DFT results

LDA gives monoclinic SnSi$_3$(1 1 0) surface (C2/m) (11.6 Å thick hydrogen-passivated film) an electron affinity of 3.84 eV. PBEsol predicts that orthorhombic Pt$_2$GeSi (Pmn2$_1$) has a theoretical density of 13.12 g/cm^3, a mean NN distance of 2.457 Å, an a-axis lattice constant of 3.631 Å, a cell parameter along the b axis of 5.705 Å, a c lattice constant of 5.998 Å and an avg. distance from Pt to its 10 NNs of 2.703 Å.